compound  space group  system  method  result
Sr4CrSe5  P21/m, No. 11  -  r²SCAN+rVV10  formation energy -1.99 eV/atom
KAlSi3O8  C2, No. 5  -  r²SCAN0  calculated band gap 7.85 eV
Ac2HfTiO6  P21/c, No. 14  -  r²SCAN  largest atomic moment 1.15 μB; magnetisation 0.00 T; lead of parallel spins over the best other order -25 meV per magnetic atom
Cs2MgSiTe4  I-42m, No. 121  start: r²SCAN  GW (G0W0@r²SCAN)  calculated band gap 2.96 eV
NaBaPt2As2  P-3m1, No. 164  -  r²SCAN  density 8.17 g/cm³; cohesive energy 4.15 eV/atom; states at Fermi level 0.72 per eV per atom
WBI2Cl4  Pmm2, No. 25  -  r²SCAN+D4  density 4.00 g/cm³
Li2MnTeO6  Pnn2, No. 34  -  PBE  volume 10.3 Å³/atom
CaLaAl4  F-43m, No. 216  -  r²SCAN  volume 21.9 Å³/atom
Ta3NiN  Cmcm, No. 63  -  r²SCAN  formation energy -0.71 eV/atom
Mo3C  R-3c  -  r²SCAN  shear modulus 54 GPa; Young's modulus 153 GPa
BaZnSbF  P4/nmm, No. 129  -  PBE  net magnetic moment 0.00 μB/atom
FeVF6  P4/mmm, No. 123  -  r²SCAN+U  largest atomic moment 4.08 μB; magnetisation 0.00 T; lead of parallel spins over the best other order -82 meV per magnetic atom